First-principles data

Within DFT (r2SCAN), a Zn atom (bonded to 4 O; 2.55 Å from the defect) at an O vacancy holding two H (charge 0; as two H on metals; the missing O was bonded to 3 In and 1 Zn; nearest metals Zn at 2.1 Å, In at 2.2 Å, In at 2.3 Å, In at 2.5 Å and Zn at 3.1 Å) in amorphous multicomponent oxide with In, Ga and Zn cations in a mole ratio of 4:2:3 (remark: not checked against measurements; a learned potential made the glass; with the core hole its sign may differ) is found to have an initial-state zinc 1s core-electron binding energy minus its mean value in the film without defects of 0.33 eV and an initial-state Zn 1s core-level shift (CLS) from the same atom's binding energy in the pristine structure of 0.04 eV. A Zn atom (bonded to 5 O; 1.57 Å from the defect) at an O vacancy (charge +2; the missing O was bonded to 2 In and 2 Zn; nearest metals Zn at 1.6 Å, Zn at 1.9 Å, In at 2.5 Å, In at 2.6 Å and Ga at 3.0 Å) in amorphous InGaZnO$_{4}$ generated with a cooling rate of 270 K/ps was studied in DFT (r2SCAN) (remark: not checked against measurements; a learned potential made the glass; includes a lasting rearrangement of the glass; without the cell's charged background, about 0.2 eV higher per unit of positive charge; with the core hole its sign may differ), where its initial-state zinc 1s core-electron binding energy minus its mean value in the film without defects equals 0.31 eV and its initial-state Zn 1s core-level shift (CLS) from the same atom's binding energy in the pristine structure equals 0.04 eV. Within DFT (r2SCAN), a Zn atom (bonded to 4 O; 3.88 Å from the defect) at an O vacancy (charge 0; the missing O was bonded to 1 In and 3 Zn; nearest metals Zn at 1.7 Å, Zn at 1.8 Å, Zn at 2.1 Å, In at 2.2 Å and Zn at 2.9 Å) in indium zinc oxide (amorphous, 1 In per 5 Zn) (remark: not checked against measurements; a learned potential made the glass; it may ionize in a larger cell; with the core hole its sign may differ) is found to have an initial-state zinc 1s core-electron binding energy minus its mean value in the film without defects of 0.06 eV and an initial-state Zn 1s core-level shift (CLS) from the same atom's binding energy in the pristine structure of 0.08 eV. Within DFT (r2SCAN), a Zn atom (bonded to 3 O and 1 H; to 4 O without the defect; 1.68 Å from the defect) at an O vacancy holding one H (charge -1; as H on metal; the missing O was bonded to 4 Zn; nearest metals Zn at 1.3 Å, Zn at 1.7 Å, Zn at 1.7 Å, Zn at 2.8 Å and In at 3.3 Å) in indium zinc oxide (amorphous, 1 In per 3 Zn) (remark: not checked against measurements; a learned potential made the glass; it may ionize in a larger cell; metals trap two of the electrons, and in HSE06 such forms are almost never as stable as charge +1; includes a lasting rearrangement of the glass; without the cell's charged background, about 0.2 eV higher per unit of positive charge; with the core hole its sign may differ) is found to have an initial-state zinc 1s core-electron binding energy minus its mean value in the film without defects of 0.21 eV and an initial-state Zn 1s core-level shift (CLS) from the same atom's binding energy in the pristine structure of 0.35 eV.